{"compound": "transition state for gas-phase ligand exchange between SiHCl₃ and SiH₂Cl₂ to give SiCl₄ and SiH₃Cl", "system": "S = 0 pathway", "method": "ωB97X-D3(BJ)", "magnitude of the imaginary vibrational frequency [cm-1]": 242, "additional inter-reactant Si–Si bond distance [angstrom]": 2.97, "Mayer bond order of the additional Si–Si bond between the two reactants": 0.14, "sum of Hirshfeld charges on the atoms of the first reactant [e]": -0.10}
{"compound": "Pca2_1 HfO₂:(Al,Sc) with 6.25% Al and 6.25% Sc on the cation sublattice and 3.12% charge-compensating V_O on the O sublattice", "system": "cell relaxed to zero stress, single Hf₂₈Al₂Sc₂O₆₂ SQS, all units switched together through Pbcm, oxygen penetrating the cation planes", "method": "HSE06 on r²SCAN+rVV10 geometries", "remark": "not checked against measurements", "ferroelectric switching barrier [meV per formula unit]": 203.3}
{"compound": "the reaction CH3NC(CH3)(O)NCH3* → Me-amd* + O* on Ru(10-11)", "system": "Me-amd: N,N'-dimethylacetamidinate", "method": "harmonic transition-state theory on r²SCAN+rVV10//rev-vdW-DF2", "remark": "the same calculation in rev-vdW-DF2 missed its lab check on barriers", "log10 of the rate constant of the forward reaction in s⁻¹ at 200 °C": 8.7, "log10 of the rate constant of the forward reaction in s⁻¹ at 300 °C": 9.5, "log10 of the rate constant of the forward reaction in s⁻¹ at 400 °C": 10.1, "common logarithm of the rate constant of the back reaction in s⁻¹ per site, at 300 °C and unit coverages": -2.3}
{"compound": "gas-phase EI fragmentation pathway ZrCl₂Br + e⁻ → ZrCl₂ + Br⁺ + 2e⁻", "method": "B2GP-PLYP-D3(BJ)//ωB97X-D3(BJ)", "remark": "not checked against measurements", "minimum energy thermochemically required for the reaction at 0 K [eV]": 16.33}
{"compound": "Pd(acac)2 adsorbed on bare Cu(111)", "system": "coverage 0.67 per nm², intact", "method": "rev-vdW-DF2", "length of the shortest adsorbate-to-surface Pd-Cu bond [angstrom]": 3.06}
{"compound": "Al₂O₃ layer on the (110) surface of In₀.₅Ga₀.₅As", "system": "Ga atom (bonded to 4 As at 2.48 to 2.49 Å; 9.1 Å into the In0.5Ga0.5As from the interface) in a stack", "method": "PBEsol ΔSCF on HSE06 geometries", "remark": "atoms' shifts narrowly missed their lab check; one small model of the interface; the alloy is an ordered stand-in", "Ga 2p core-electron binding energy shift (ΔCEBE), with the In₀.₅Ga₀.₅As interior average set to zero [eV]": 0.01, "initial-state Ga 2p binding-energy shift with respect to the average line position in the In₀.₅Ga₀.₅As interior [eV]": 0.01, "screening contribution to the Ga 2p binding energy shift relative to the average in the In₀.₅Ga₀.₅As interior [eV]": 0.00}
{"compound": "Ti(CH3NCH2)(N(CH3)2)Cl2 adsorbed on Al-terminated γ-TiAl(110)", "method": "rev-vdW-DF2", "q_Bader(ads) [e]": -2.45, "adsorption-induced work function change at a coverage of one adsorbate per 1.37 nm² [eV]": -0.28, "highest harmonic vibrational frequency of the adsorbate [cm-1]": 3039}
{"compound": "fluorinated (1̄11) surface of monoclinic ZrO₂ with 18.0 F atoms per nm²", "system": "ligand transfer F* + HBr → Br* + HF, which hands Br to a top Zr atom (originally bonded to 5 F and 3 O), 1.33 nm² supercell", "method": "r²SCAN+rVV10", "remark": "the ligand ends on another atom; the starting site has a lower form; the surface is metastable, as it has a lower form", "ΔZPE of reaction (separated reactants → separated products) [eV]": 0.05}
{"compound": "hydrogenated amorphous silicon, with 10% H (modelled as H12Si108)", "system": "reaction Si-H + H2 → Si-H + H2 of one molecule with one Si-H bond, at one 1.5 Å bond picked for a low transition state, with the attacked Si bonded to 1 H and 3 Si, and the leaving H to 1 Si", "method": "r²SCAN+rVV10", "remark": "a learned potential made the glass; some cells of the glass have a lower form", "ΔZPE of the pre-reaction complex (vs. free molecule + bare glass) [eV]": 0.11}
{"compound": "a-Si₃N₄ slab terminated by NH₂ (4.3 nm⁻²) and NH (4.3 nm⁻²)", "system": "reaction [C11H19O2]* + MoO2Cl2 → Cl* + [C11H19O2]MoO2Cl at a full inhibitor layer of 2,2,6,6-tetramethyl-3,5-heptanedione (enol) (bound by Hthd + NH2* → C11H19O2* + NH3; 1.7 per nm²), less one molecule per cell,, surface cell area 1.16 nm²", "method": "r²SCAN+rVV10", "remark": "one patch of a glass that a learned potential made; the reference layer relaxed to a lower form; the slab has a lower form", "partial charge of the reacting Si atom at the transition state from Bader analysis [e]": 3.11, "partial charge of the reacting O atom at the transition state from Bader analysis [e]": -1.32, "partial charge of the reacting Mo atom at the transition state from Bader analysis [e]": 2.56, "partial charge of the reacting Cl atom at the transition state from Bader analysis [e]": -0.70}
{"compound": "low-density non-crystalline InGaZnO₄ (mass density 5.24 g/cm³)", "system": "In atom (bonded to 5 O at 2.02 to 2.19 Å), melt-quench model no. 8, without defects", "method": "r²SCAN with semicore states", "remark": "such values missed their lab check, which had only other elements; a learned potential made the glass", "¹¹⁵In quadrupolar coupling constant C_Q [MHz]": -247}
{"compound": "gas-phase reaction TiCl3(hfac) → TiCl3 + hfac", "system": "hfac: hexafluoroacetylacetonato", "method": "CCSD(T)//PBE0-D3(BJ)", "remark": "not checked against measurements", "BDE at 298 K [kJ mol⁻¹]": 374.5}
{"compound": "HCl on clean InAs(110)", "system": "undissociated, 0.64 molecules/nm²", "method": "r²SCAN+rVV10", "length of the shortest adsorbate-to-surface Cl-In bond [angstrom]": 2.85, "maximum change in Cl–H bond length upon adsorption [angstrom]": 0.114}
{"compound": "amorphous Si2N2O with 1.7 NH2, 3.4 OH and 3.4 NH per nm²", "system": "reaction N-H* + SiHCl3 → N-SiHCl2* + HCl, 1.18 nm² cell", "method": "r²SCAN+rVV10", "remark": "not checked against measurements; its edge-sharing tetrahedra may be unusually reactive; one patch of a glass that a learned potential made; the product isn't quite the equation's; the slab has a lower form", "energy of the separated products relative to the separated reactants [eV]": -0.02}
{"compound": "gas-phase reaction AsH2(hmds) → AsH2 + hmds", "system": "hmds: bis(trimethylsilyl)amido", "method": "a collision-limit estimate on ωB97M(2)//PBE0-D3(BJ)", "remark": "not checked against measurements", "log10 of the upper-bound first-order rate constant (s⁻¹) in the high-pressure limit at 200 °C": -12.9, "log10 of the upper-bound first-order rate constant (s⁻¹) in the high-pressure limit at 300 °C": -7.3, "log10 of the upper-bound first-order rate constant (s⁻¹) in the high-pressure limit at 400 °C": -3.3}
{"compound": "an isolated pair of neutral Ne and Tl atoms", "system": "lowest electronic state found, head-on collision, by centre-of-mass energy", "method": "scalar-relativistic PBE0", "remark": "not checked against measurements", "minimum internuclear distance at a collision energy of 300 eV [angstrom]": 0.764, "minimum internuclear distance at a collision energy of 1000 eV [angstrom]": 0.537, "minimum internuclear distance at a collision energy of 3000 eV [angstrom]": 0.3664}
{"compound": "Ir(111) (clean surface)", "system": "N atom (in C2H6N; bonded to 2 C, and to Ir of the surface) of reacted ZrCp(NMe2)3 (split into C9H17N2Zr (on Ir) and C2H6N (on Ir)), areal coverage of 0.98 per square nanometer", "method": "r²SCAN+rVV10", "remark": "other products may be lower", "shortest N-C bond distance [angstrom]": 1.43, "largest bonded N–C distance [angstrom]": 1.44, "N–Ir bond length to the surface [angstrom]": 1.97, "height above the topmost non-hydrogen atom of the adsorbate-free surface [angstrom]": 2.1}
{"compound": "gaseous Mg(NH2)(OiPr)", "system": "name: amido(isopropoxo)magnesium", "method": "ωB97X-D3(BJ)", "Hirshfeld atomic charge of Mg [e]": 0.74, "total Hirshfeld charge of the coordinated NH2 group [e]": -0.35, "Hirshfeld partial charge of the isopropoxo ligand [e]": -0.39}
{"compound": "Sn_4 on TiN(111) whose next N layer is fully replaced by NH", "system": "minimum-energy configuration found, non-reacted with the surface", "method": "GGA-PBEsol", "remark": "the same calculation in r2SCAN+rVV10 missed its lab check; an idealized termination", "energy per atom to break the cluster up completely into isolated adatoms on the surface [eV]": -0.12, "single-atom removal energy, referenced to an isolated adatom on the surface [eV]": 1.07, "fragmentation energy into adsorbed clusters of 2 and 2 atoms [eV]": 0.60}
{"compound": "Rh_2 cluster adsorbed on bare tetragonal W₂N(001) adopting the β-Mo₂N structure", "system": "putative global minimum, including any reaction with the surface", "method": "RPBE", "remark": "the same calculation in r2SCAN+rVV10 missed its lab check; it reacts with the surface, and a lower structure may well be missing; the surface is metastable, as it has a lower form", "energy per atom to break the cluster up completely into isolated adatoms on the surface [eV]": 0.16, "E/atom above the bulk metal [eV]": -0.37, "average binding energy per atom of the supported cluster, free-atom reference (positive = bound) [eV]": 5.35}
{"compound": "W", "space_group": "Im3̄m, no. 229", "system": "[111] tensile deformation with full transverse and shear relaxation", "method": "r²SCAN", "energy relative to the unstrained structure at 15% tensile strain [meV atom⁻¹]": 281.7, "energy relative to the unstrained structure at 17.5% tensile strain [meV atom⁻¹]": 362.1, "energy relative to the unstrained structure at 20% tensile strain [meV atom⁻¹]": 448.4, "energy relative to the unstrained structure at 22.5% tensile strain [meV atom⁻¹]": 539.4, "energy relative to the unstrained structure at 25% tensile strain [meV atom⁻¹]": 633.0, "energy relative to the unstrained structure at 27.5% tensile strain [meV atom⁻¹]": 726.3}
{"compound": "HfO₄Si", "space_group": "I4₁/amd, no. 141", "system": "Hᵢ–Hᵢ pair, charge -2, atom: Hf with 8 O at 2.10 to 2.33 Å, 2.9 Å from the defect", "method": "PBEsol ΔSCF on r²SCAN geometries", "remark": "such values missed their lab check, which had only other elements; the frozen core may make Hf's shifts 10 to 20% too large", "Hf 4f core-level shift relative to the perfect crystal [eV]": -0.92}
{"compound": "the reaction CHCC* → CCC* + H* on Si-terminated TaSi2(10-12)", "method": "r²SCAN+rVV10//rev-vdW-DF2", "remark": "not checked against measurements; the surface itself rearranges", "Δ_rE for separately adsorbed species [eV]": 0.27}
{"compound": "H₃O⁺-assisted cleavage of the Si–N bond of SiF₃-N(SiH₃)₂ (a Si3N4 model cluster) by HF in water", "system": "3 extra explicit H2O, [preassociated etchant] = 1 M, associative mechanism", "method": "r²SCAN-D4/SMD//B3LYP-D4", "remark": "this method missed its lab check; the change with temperature is unreliable; ωB97M-V's Si-N barriers are far below those from measured etch rates", "log10(k_Eyring/s⁻¹) per bond at 80 °C with 1 mol/L pre-associated etchant": 4.3}
{"compound": "hexagonal La₂O₃", "system": "V_{O}–V_{O} pair, charge -2, spin 1, on the O site with 6 La at a mean 2.73 Å and the O site with 4 La at a mean 2.39 Å, about Cs symmetry, nucleus: La with 7 O at 2.32 to 2.74 Å, 6.64 Å from the atom with the most spin, mean of 2 alike", "method": "DD-PBE0 on HSE06 geometries", "local spin population from Voronoi analysis [electrons]": 0.005}
{"compound": "MoF₄ adsorbed on the Mo(321) surface", "method": "rev-vdW-DF2", "remark": "this method missed its lab check; some starts fell apart, so it may be short-lived", "adsorption energy E_ads (negative = bound) [eV]": -5.27, "formation energy referenced to solid Mo and gas-phase HF and H₂ [eV]": -4.90}
{"compound": "gas-phase DEA reaction NiHCl + e⁻ → NiH⁻ + Cl", "method": "ωB97M-V//ωB97X-D3(BJ)", "remark": "not checked against measurements; a ground state's spin is unsure", "minimum energy thermochemically required for the reaction at 0 K [eV]": 3.04}
{"compound": "an isolated pair of neutral Br and Cd atoms", "system": "lowest electronic state found, classical scattering by the repulsive part of the potential, by centre-of-mass energy", "method": "scalar-relativistic LDA", "remark": "not checked against measurements", "momentum transfer cross-section σ_mt at a collision energy of 100 eV [Å²]": 4.67, "momentum transfer cross-section σ_mt at a collision energy of 300 eV [Å²]": 3.01, "momentum transfer cross-section σ_mt at a collision energy of 1000 eV [Å²]": 1.70, "momentum transfer cross-section σ_mt at a collision energy of 3000 eV [Å²]": 0.885}
{"compound": "Au(111) + 3.4 Cl nm⁻² (terrace)", "system": "etch step *AuCl2 + *Cl → AuCl3(g) (the Au is an adatom, and takes Cl from the terrace), 1.16 nm² supercell", "method": "transition-state theory on r²SCAN+rVV10", "remark": "not checked against measurements; the products lie above the transition state; the saddle may be that of another motion", "common logarithm of k in s⁻¹ from the starting state of the path, 25 °C": -6.6, "common logarithm of k in s⁻¹ from the starting state of the path, 250 °C": 1.4, "common logarithm of k in s⁻¹ from the starting state of the path, 600 °C": 5.6}
{"compound": "InP", "system": "Ge_{P}, 1E20 defects/cc, defect charge -1, free-carrier scattering off", "method": "r²SCAN + T-matrix and Boltzmann transport", "remark": "this method missed its lab check on dopants that give free carriers", "κ_L (300 K, defect mass perturbation only) [W/(m·K)]": 49.3}
{"compound": "rutile TiO2 with 2 Al for Ti and 1 O vacancy in 8 formula units", "system": "lowest arrangement found, (101) film at -2% biaxial strain, space group P1", "method": "r²SCAN+rVV10", "remark": "not checked against measurements", "Ti-site ECoN": 5.4, "maximum titanium offset with respect to its site in the ideal structure [angstrom]": 0.42, "maximum oxygen offset with respect to its site in the ideal structure [angstrom]": 0.28}
{"compound": "Si-Si bond-breaking attack of HF₂⁻(aq) on the Si(OH)₃-SiH₃ cluster model of silicon", "system": "explicit solvation by 6 further H2O, 1 mol dm⁻³ etchant, associative mechanism as an alternative to the lowest route found", "method": "r²SCAN-D4/SMD//B3LYP-D4", "remark": "this method missed its lab check", "largest free energy barrier at 25 °C measured from the reactants or any preceding minimum [kJ mol⁻¹]": 64.4}